Computed values

Q: What does r2SCAN give for Ti2AlN (P4/nmm)?
A: The net spin moment is 0.00 μB/atom.

Q: What does r2SCAN give for Zr4Zn2O (C2/m)?
A: The net spin moment is 0.00 μB/atom.

Q: What does r2SCAN give for LiZn2InO4 (R-3m)?
A: The net spin moment is 0.00 μB/atom.

Q: What does r²SCAN+rVV10 give for BaCdPF (P4/nmm)?
A: The net spin moment is 0.00 μB/atom.

Task: estimate the r²SCAN+rVV10 result for Cd4OS3 (I-42m).
Answer: net spin moment 0.00 μB/atom

Q: What does r2SCAN give for In3SnO6 (R3)?
A: The net spin moment is 0.00 μB/atom.

Q: What does r2SCAN give for rock-salt InAs (Fm-3m)?
A: The net spin moment is 0.00 μB/atom.

Task: estimate the r2SCAN result for Mn2Fe3Be (P63/mmc) (remark: the magnetic order is undecided).
Answer: net spin moment 0.00 μB/atom